First-principles data

## ZrSSe, sheet
PW91 results
remark: doubtful
electron affinity: 5.2 eV

## tetragonal Th₂Ag (space group #140), (101) surface plane, 6.8 Å film
DFT-PBEsol results
calculated bandgap energy: 0.0 eV
measured: bulk Th2Ag (I4/mcm): band gap = 0 eV (a metal, no gap)

## trigonal Zr₃STe₅ (space group #156), bismuth atom occupying a tellurium lattice site (site 4 of 5), 1 in 20
PBE+D3(BJ) results
cell parameter a: 3.816 angstrom
c: 19.40 angstrom
⟨d_NN⟩ (dopant site, 3-fold coordination): 3.034 angstrom
volume change per atom: -0.516 %

## cubic CdAg₃ (space group #221)
SCAN results
remark: doubtful
electronic DOS in a window of about ±0.4 eV centered on the Fermi energy: 0.247 states/eV per atom

## GaAl2Sb3, (11-20) film, about 9 Å thick ({110} on the underlying cubic axes), with P for the outermost Sb
DFT-PBE results
electron affinity: 4.4 eV

## orthorhombic Ag₃Sb (space group #25), zinc atom occupying a silver lattice site (site 3 of 3), 16.7% Zn
DFT-PBEsol results
electronic DOS in a window of about ±0.4 eV centered on the Fermi energy: 0.316 states/eV per atom

## rhombohedral GaAlO₃ (space group #160), sheet, 2 layers
PBE+D3(BJ) results
remark: doubtful
E_vac − E_F: 8.4 eV

## orthorhombic HfZr₂N₃ (space group #71)
DFT-PBE results
volume per atom: 12 Å³/atom

## orthorhombic CaHfSi₂ (space group #38), (010) surface plane, 8.0 Å film
DFT (LDA) results
specific surface energy: 1.8 J m⁻²

## orthorhombic ordered W₀.₇₅Mo₀.₂₅S₂ (space group #25), neutral molybdenum-on-sulfur antisite (site 3 of 4), 24-atom cell, from the pure elements
DFT-PBE results
remark: doubtful: it includes the strain energy of another functional's geometry
defect formation energy: 5.1 eV

## Nb2AlGa5 (space group Cmmm)
MACE-MPA-0 (machine-learned potential) results
volume per atom: 16 Å³/atom

## tetragonal barium tetrafluorostannate, sheet, 2 layers
PET-MAD-S 1.6+D3(BJ) (machine-learned potential) results
energy of cleavage: 0.3 J m⁻²